compound  space group  observed  functional  remark  calculated band gap E_g [eV]
LaGeAsO6  P312  -  HSE06  -  5.95
DyPtIn  P-62m  -  r2SCAN  4f levels left out  0.00
La3Ga2AlCr2O12  P1  -  r2SCAN  -  2.64
orthorhombic ZnSiO3  Pnma  -  PBE0  -  6.65
Rb2NaSbSe2S2  Fmm2  -  DD-r2SCANH with spin-orbit coupling  -  3.57
alpha-HfMo2O8  -  -  HSE06  -  4.67
trigonal Tl3InSb2Te2Se4  P3m1  -  r2SCAN  -  0.14
hexagonal LiCaPO4  P6_3  -  DD-r2SCANH  -  9.47
orthorhombic Cs2Se2S  Pmc2_1  -  HSE06  -  1.87
hexagonal Cu4Co3AlO8  P6_3/mmc  -  r2SCAN+U  -  1.64
cubic Mg20SiAs12  Im-3  -  HSE06  -  1.36
rhombohedral Pb10Hf3Sn7O30  R3  -  HSE06  -  3.35
orthorhombic LaPd4Ag  Cmmm  -  r2SCAN  -  0.00
orthorhombic GaSe  Pnnm  GaSe (layered): band gap = 2.05 eV (300 K, direct)  HSE06+D3  -  1.97
hexagonal Li2CdSi  P6_3/mmc  -  HSE06  -  0.00
trigonal Cd2(CN2)F2  P-3m1  -  HSE06  -  3.36
monoclinic NaSi2As3  Cc  -  DD-RSH-CAM with spin-orbit coupling  -  1.05
orthorhombic EuDy2Ta2WN6  Cmcm  -  HSE06  4f levels left out  0.00
trigonal Zn5Te4Se  P3m1  -  G0W0 with spin-orbit coupling  -  1.50
monoclinic Al6Sb4Te3  Cc  -  HSE06  -  1.83
cubic perovskite LiBaF3  -  band gap = 9.8 eV  HSE06  -  8.73
cubic SnTe  P2_13  SnTe (NaCl type, Fm-3m): band gap = 0.18 eV (300 K)  HSEsol  -  1.10
tetragonal Ca3Al2TiSn2O12  I4_1/acd  -  HSE06  -  5.50
monoclinic GeNb2O6  C2/c  -  r2SCAN+rVV10  -  2.08